PBEsol on r2SCAN geometries gives an Pd atom dissolved interstitially in amorphous Ir45Ta55 (relaxed from the largest voids, mean over sites) (remark: the same calculation in r2SCAN missed its lab check; a learned potential made the glass; single hops understate the barrier to diffusion) a lowest barrier for a single hop of 1.57 eV.